DFT results

Q: What does PBEsol+D3 give for a BaCu₂Se₂(112̄0) slab in P3̄m1, No. 164 (d_slab = 6.3 Å)?
A: The conduction band minimum below the vacuum level is 2.58 eV.

Q: What does PBEsol give for a neutral copper-site vacancy (V(Cu)) in Pd₅Cu₂Sb in C2/m, No. 12 (32-atom supercell)?
A: The density of states N(E) averaged over approximately EF ± 0.4 eV is 0.438 states/eV per atom.